DFT results

Q: What does rev-vdW-DF2 give for a two-dimensional structure of alpha-GeS (3 layers)?
A: The average nearest-neighbor distance is 2.443 Å, the z<sub>max</sub> − z<sub>min</sub> of the atomic positions is 13.19 Å and the mean spacing of neighbouring layers is 5.285 Å.

Task: estimate the WC result for a slab model of the (0001) surface of Ag<sub>2</sub>Cu (about 13 Å thick ({111} on the underlying cubic axes), with Mg for the outermost Ag).
Answer: density of states N(E) averaged over approximately E<sub>F</sub> ± 0.2 eV 0.373 states/eV per atom